PBE+D3(BJ) gives In2GaAlN4 (indium gallium aluminum nitride) (R3m, no. 160) a computed smallest direct gap of 0.280 eV.